Calculated properties

We ran rev-vdW-DF2 on SiH₃SiH₂/Si-terminated TaSi₂(10-12) with an Ta precoverage of 17.7 nm⁻² (surface cell area 1.53 nm²) (remark: the surface itself rearranges; a bond is so stretched that an adsorbate may be little more than its pieces; the layer has a lower arrangement that the search missed) and found that its shortest bond from adsorbate Si to surface Ta is 2.56 Å, its shortest bond from adsorbate H to surface Ta is 1.89 Å and its longest Si-H bond length within the adsorbate is 1.78 Å.